DFT results

[r²SCAN+rVV10] α-quartz SiO2(0001) with 9.7 geminal silanols per nm², band of the bend of OH bonded to Si (the higher in wavenumber of 2 such; 3 modes per cell) at the reacting site after the step O-H* + HfCl4 → O-HfCl3* + HCl, 1.4 nm² cell (remark: such values missed their lab check in r2SCAN+rVV10; the product may have lower forms): harmonic band position averaged over modes with intensities as weights = 1049 cm⁻¹, ν̃_harm with H replaced by ²H = 768 cm⁻¹